At the DFT-r2SCAN level, Hf₂V₂FeRuNi₂ [Pmm2, No. 25] (SL with (m, n) = (2, 2)) shows an average distance between Fe and its 13 nearest neighbours of 2.713 angstrom.

At the DFT-r2SCAN level, manganese iron cobalt germanide (MnFeCo₂Ge₂) [Pmc2₁, No. 26] (SL with (m, n) = (1, 1)) shows an average distance between Fe and its 13 nearest neighbours of 2.717 angstrom.